cesium monosilicide (C2/c, No. 15); DD-RSH-CAM with spin-orbit coupling; theoretical DD-RSH-CAM Eg(min. direct) − Eg(fundamental): 0.01 eV
ZnGeAsP (I212121); DD-RSH-CAM with spin-orbit coupling; theoretical DD-RSH-CAM Eg(min. direct) − Eg(fundamental): 0.04 eV
RbKIF₂ (I4/mmm, No. 139); DD-RSH-CAM with spin-orbit coupling; theoretical DD-RSH-CAM Eg(min. direct) − Eg(fundamental): 0.00 eV
niningerite (magnesium sulfide); DD-RSH-CAM; theoretical DD-RSH-CAM Eg(min. direct) − Eg(fundamental): 1.02 eV
KInBr₂ (Pnma, No. 62); DD-RSH-CAM with spin-orbit coupling; theoretical DD-RSH-CAM Eg(min. direct) − Eg(fundamental): 0.06 eV
Ba₃Hf₂O₇ (I4/mmm, No. 139); DD-RSH-CAM with spin-orbit coupling; theoretical DD-RSH-CAM Eg(min. direct) − Eg(fundamental): 0.10 eV
Ga₂AlN₃ (Cmc2₁, No. 36); DD-RSH-CAM with spin-orbit coupling; theoretical DD-RSH-CAM Eg(min. direct) − Eg(fundamental): 0.00 eV
SrMgZnN₂ (P3m1, No. 156); DD-RSH-CAM with spin-orbit coupling; theoretical DD-RSH-CAM Eg(min. direct) − Eg(fundamental): 0.00 eV
Sn₂SbSe₂I₃ (Cmc2₁, No. 36); DD-RSH-CAM with spin-orbit coupling; theoretical DD-RSH-CAM Eg(min. direct) − Eg(fundamental): 0.14 eV
Li₂HfS₃ (Immm, No. 71); DD-RSH-CAM with spin-orbit coupling; theoretical DD-RSH-CAM Eg(min. direct) − Eg(fundamental): 0.06 eV
Tl₄CdF₆ (I4/mmm, No. 139); DD-RSH-CAM with spin-orbit coupling; theoretical DD-RSH-CAM Eg(min. direct) − Eg(fundamental): 0.50 eV
calcium azide (P-1, No. 2); DD-RSH-CAM; theoretical DD-RSH-CAM Eg(min. direct) − Eg(fundamental): 0.04 eV
In₂Te₂Se (Imm2, No. 44); DD-RSH-CAM with spin-orbit coupling; theoretical DD-RSH-CAM Eg(min. direct) − Eg(fundamental): 0.00 eV
MgGe₂Se₃ (P-3m1, No. 164); DD-RSH-CAM with spin-orbit coupling; theoretical DD-RSH-CAM Eg(min. direct) − Eg(fundamental): 0.00 eV
zinc telluride (F-43m, No. 216); DD-RSH-CAM with spin-orbit coupling; theoretical DD-RSH-CAM Eg(min. direct) − Eg(fundamental): 0.00 eV
BaAl₄S₇ (Cmm2, No. 35); DD-RSH-CAM with spin-orbit coupling; theoretical DD-RSH-CAM Eg(min. direct) − Eg(fundamental): 0.15 eV
LiHg₂InTe₄ (I-42m, No. 121); DD-RSH-CAM with spin-orbit coupling; theoretical DD-RSH-CAM Eg(min. direct) − Eg(fundamental): 0.00 eV
ordered GeSe₀.₅S₀.₅ (Pmn2₁, No. 31); DD-RSH-CAM with spin-orbit coupling; theoretical DD-RSH-CAM Eg(min. direct) − Eg(fundamental): 0.15 eV
Na₂In₂GeSe₆ (Cc, No. 9); DD-RSH-CAM with spin-orbit coupling; theoretical DD-RSH-CAM Eg(min. direct) − Eg(fundamental): 0.00 eV
Sr₂HfO₄ (P2₁/c, No. 14); DD-RSH-CAM with spin-orbit coupling; theoretical DD-RSH-CAM Eg(min. direct) − Eg(fundamental): 0.00 eV
Pb₂ZnF₆ (Fmm2, No. 42); DD-RSH-CAM with spin-orbit coupling; theoretical DD-RSH-CAM Eg(min. direct) − Eg(fundamental): 0.08 eV
Ra₂BaI₆ (P-3m1, No. 164); DD-RSH-CAM with spin-orbit coupling; theoretical DD-RSH-CAM Eg(min. direct) − Eg(fundamental): 0.00 eV
chalcopyrite copper aluminum diselenide; DD-RSH-CAM with spin-orbit coupling; theoretical DD-RSH-CAM Eg(min. direct) − Eg(fundamental): 0.00 eV
zinc-blende AlP (F-43m); DD-RSH-CAM; theoretical DD-RSH-CAM Eg(min. direct) − Eg(fundamental): 1.82 eV
TlCdO₂Cl (C2/m, No. 12); DD-RSH-CAM with spin-orbit coupling; theoretical DD-RSH-CAM Eg(min. direct) − Eg(fundamental): 0.43 eV
potassium calcium chloride (R3c, No. 161); DD-RSH-CAM; theoretical DD-RSH-CAM Eg(min. direct) − Eg(fundamental): 0.00 eV
CaLu₂O₄ (Fd-3m, No. 227); DD-RSH-CAM with spin-orbit coupling; theoretical DD-RSH-CAM Eg(min. direct) − Eg(fundamental): 0.09 eV
CsIO4 (I41/a); DD-RSH-CAM with spin-orbit coupling; theoretical DD-RSH-CAM Eg(min. direct) − Eg(fundamental): 0.02 eV
NaTl₃Cl₄ (Pm-3m, No. 221); DD-RSH-CAM with spin-orbit coupling; theoretical DD-RSH-CAM Eg(min. direct) − Eg(fundamental): 0.00 eV
LiAgI₂ (P4/nmm, No. 129); DD-RSH-CAM with spin-orbit coupling; theoretical DD-RSH-CAM Eg(min. direct) − Eg(fundamental): 0.66 eV
beta-gallium(III) selenide; DD-RSH-CAM with spin-orbit coupling; theoretical DD-RSH-CAM Eg(min. direct) − Eg(fundamental): 0.00 eV